Computed values

rhombohedral PbMnCl₆ in R3̄m | r2SCAN+U+rVV10 shifted to the HSE06 gap | refractive index at long wavelengths 2.32 | electronic permittivity 5.40 | refractive index at 589 nm 2.89 | birefringence at long wavelengths 0.256 | birefringence at 589 nm 0.318 | onset of direct absorption at 1 per μm 2.10 eV